DFT results

rev-vdW-DF2 gives neutral carbon on the germanium site (site 2 of 5) in C3Ge5Si5Sn3 (No. 6) (32-atom simulation cell, with respect to the elemental phases) (remark: doubtful: it includes the strain energy of another functional's geometry) a formation energy E_f of 1.2 eV.
PBEsol gives MgCdSSe (Pmn21) a volume per atom of 25 Å³ per atom.
rev-vdW-DF2 predicts that a neutral boron interstitial defect in Mo6NbTa5 (No. 71) (24-atom supercell) has a density of states within about 0.4 eV of the Fermi energy of 0.648 states/eV per atom.
PBEsol gives the pyrite-type magnesium ditelluride (110) surface (film 5.0 angstroms in thickness) a theoretical band gap of 1.0 eV.